Simulation summary

| compound | symmetry | case | theory | remark | hole conductivity effective mass (directional harmonic mean) [m_0] |
|---|---|---|---|---|---|
| Cl6Mg2Pb | P-31m, #162 | (0001) biaxial strain, ε = -1.5% | LDA | doubtful | 0.960 |